formula & symmetry & case & method & remark & formation energy [eV] & measured \\
\hline
InGaNAs & P3m1 & neutral nitrogen vacancy defect (Vac$_{\mathrm{N}}$), 36-atom cell, from the pure elements & DFT-PBE & - & 0.92 & - \\
Si & Ia-3 & neutral vacancy (Vac$_{\mathrm{Si}}$), 32-atom cell, from the pure elements & rSCAN & doubtful: it includes the strain energy of another functional's geometry & 2.37 & Si (Fd-3m): vacancy formation energy 3.6 eV (EPR) \\
Hf$_{3}$TiO$_{8}$ & I-42m & neutral oxygen vacancy defect (Vac$_{\mathrm{O}}$) (4-fold site), 24-atom cell, from the pure elements & MACE-MPA-0 (machine-learned potential) & - & 5.11 & - \\
Ba$_{2}$ZrHfO$_{6}$ & P4/mmm & neutral oxygen vacancy defect (Vac$_{\mathrm{O}}$) (next to 2 Hf), 30-atom cell, from the pure elements & MACE-MPA-0 (machine-learned potential) & - & 6.41 & - \\